Calculated properties

DD-r2SCAN gives a Mo substitutional on In adjacent to a C substitutional on O in c-In2O3 (in its lowest form at each charge) (remark: its two charges lie on unlike sites or axes; not checked against measurements) a transition level above valence band (+3/+1) of 2.22 eV, a pressure coefficient of the transition level's height above the valence band (+3/+1) of -20 meV/GPa and a pressure coefficient of the transition level's depth below the conduction band (+3/+1) of 55 meV/GPa.
G0W0@r2SCAN + r2SCAN relaxation energies predicts that interstitial Co in Si2CN4 in Aea2 (remark: a lower state may be missing; less sure for a partly filled d or f shell; an unsure finite-size correction; the carriers may be the host's own; a charge may not be stable; the host's gap may be too narrow; not converged with the cell's size; not checked against measurements) has a transition level above valence band (-2/-3) of 6.00 eV.
rev-vdW-DF2 predicts that the transition state for diffusion of C into the Si-terminated MnP-type RhSi(011) surface (axes b < a < c, 1.3 C atoms/nm², between its most stable site on the surface and that up to 2.15 Å deep) has a height of C above the clean surface's top atoms of -0.74 Å, a distance from C to the nearest Si of 1.88 Å, a distance from C to the nearest Rh of 1.99 Å and a Bader charge of C of -1.80 e.
r2SCAN on HSE06 geometries gives Si on B's site next to a vacancy of B in BN in F-43m (charge 0, spin 1, about Cs symmetry, nucleus: B with 4 N at 1.52 to 1.58 Å, 1.52 Å from the atom with the most spin) (remark: in a test radical the isotropic part was over 25% off the all-electron value) an isotropic ¹¹B hyperfine coupling a of -11.6 MHz and an axial ¹¹B hyperfine coupling b (A∥ = a + 2b) of 1.35 MHz.
TASK predicts that V_O with added S near the a-La2O3/a-SiO2 interface (1.8 Å into the amorphous La2O3 from interface 1) (remark: one site in one model; a metastable level in HSE06; the passivant doesn't stay bonded at the defect; the defect moves or rebonds away from this site; includes a wider rearrangement of the stack; an unsure charge correction; its depth differs with its charge; the same calculation in HSE06 missed its lab check) has a transition level above valence band of amorphous La2O3 (+6/+5) of 3.05 eV.
r2SCAN with semicore states gives an O atom (bonded to 1 In and 3 Zn at 1.94 to 2.24 Å) (the higher in coupling of 2 such) in amorphous indium zinc oxide with an atomic In:Zn ratio of 1:5 (defect-free, quenched sample 5) (remark: such values missed their lab check; a learned potential made the glass) a quadrupole coupling C_Q of ¹⁷O of -1.68 MHz.
rev-vdW-DF2 predicts that C2H5 on O-precovered Ru(0001) (9.8 O/nm²) (1.02 nm² cell) (remark: this method missed its lab check on clean surfaces; the layer rearranges into a higher form than its reference, and a lower one may exist) has a formation energy (against CH4(g) and H2(g)) of 1.22 eV and a change in adsorption energy from the clean surface (positive if weaker) of 0.48 eV.
r2SCAN with semicore states gives an O atom (bonded to 4 In at 2.17 to 2.28 Å) in amorphous oxide with a metal composition of In:Ga:Zn = 10:1:1 (defect-free, quenched sample 6) (remark: such values missed their lab check; a learned potential made the glass) a quadrupole coupling C_Q of ¹⁷O of -2.00 MHz.
DFT-HSE06 gives wurtzite GaN with Li on 16.7% of the cation sites and Ta on 16.7% of the cation sites (stress-free, one quasi-random Ga32Li8Ta8N48 cell) (remark: the same calculation in r2SCAN+rVV10 missed its lab check) an optical permittivity perpendicular to c of 5.61 and an optical permittivity along c of 5.88.
r2SCAN-D4/SMD//B3LYP-D4 gives the aqueous cleavage of the Sn-O bond of Sn(CH3)(OH)2-OSn(OH)2CH3 (a cluster model of a tin-oxo resist) by HO2⁻ (keeping its O-O bond) (3 further explicit waters, etchant at 1 mol/L, a path on which the metal first binds the new group) (remark: this method missed its lab check; includes the metal's uptake of water; the metal may hold too few waters; forms with a further bridge, which can be much lower, were left out) a Gibbs energy of the reactant complex relative to the separated reactants (25 °C) of -62.4 kJ/mol, a Gibbs energy of the first transition state relative to the separated reactants (Sn-O forms and 2 H transfers, 25 °C) of -44.5 kJ/mol, a Gibbs energy of the intermediate relative to the separated reactants (with the bond whole and a new group other than water on the metal, 25 °C) of -56.8 kJ/mol, a Gibbs energy of the second transition state relative to the separated reactants (Sn-O breaks, 25 °C) of -38.3 kJ/mol and a Gibbs energy of the product complex relative to the separated reactants (25 °C) of -42.7 kJ/mol.
optB86b-vdW on r2SCAN geometries predicts that Cr diffusing by the vacancy mechanism in IrO2 in P4_2/mnm (on Ir's site, paired with a vacancy of Ir) (remark: not checked against measurements) has a solute-vacancy binding energy (positive if they attract) of 0.00 eV.
DFT-HSE06 predicts that a Ti substitutional on Hf adjacent to a Sc substitutional on Hf in HfZrO4 in Pc (polar orthorhombic phase, Hf and Zr in alternate (001) planes, charge 0, spin 1/2, about C1 symmetry, nucleus: Zr with 7 O at 2.03 to 2.26 Å, 3.16 Å from the atom with the most spin) (remark: hardly checked against measurements for such a metal; a lower, rearranged state exists; the isotropic part lacks core polarization) has an axial ⁹¹Zr hyperfine coupling b (A∥ = a + 2b) of -0.21 MHz.
DD-RSH-CAM gives a P substitutional on S in Ge4Se3S in P-1 (an ordered alloy) (remark: may be too deep; this method missed its lab check) a transition level above valence band (0/-1) of 0.24 eV and a transition level below conduction band (0/-1) of 1.18 eV.
r2SCAN with HSE06 band edges gives interstitial Cl in beta-Ga2O3 in C2/m (in the growth that favours it most, with chemical potentials relative to the elements of -1.2 eV for Cl) (remark: a lower state may be missing; an unsure finite-size correction; not checked against measurements) a formation energy with Fermi level at valence band top (charge +3) of 2.05 eV.
r2SCAN on r2SCAN+rVV10 geometries gives a C atom (in C9H9O3Ru; bonded to 3 H and C) of the adsorbed product of the step Ru(dmbd)(CO)3 → C9H9O3Ru* + H* (Ru(dmbd)(CO)3 dissociates at a C-H bond of one of the diene's methyls; dmbd = 2,3-dimethylbutadiene) on Pt(111)-(2×2) with 0.25 ML of O in fcc sites (coverage 0.94 per nm²) (remark: the program warned about the relaxation's electronic state; the product may have lower forms) a Bader charge of C (ground state) of 0.06 e, a Bader charge of C (with the core hole, counting its charge) of -1.13 e and an adsorbate's gain of Bader electrons with the core hole (which overstates the charge transfer) of 0.63.
r2SCAN+rVV10 gives the reaction SiH2Cl* → SiH2* + Cl* (decomposition of an adsorbed fragment; the group's Cl moves to a surface Ge atom that is three or more bonds from its site, and its Si atom bonds to a surface Ge atom that is two bonds from its site) at the two atoms of one dimer (Ge-SiH2Cl and Ge-Cl) on otherwise clean 2×1-reconstructed Ge(001) under an in-plane strain of −3.0% (2.41 nm² cell) (remark: other bonds change too; the reference surface relaxed to a lower form) a zero-point correction to the activation barrier of -0.03 eV.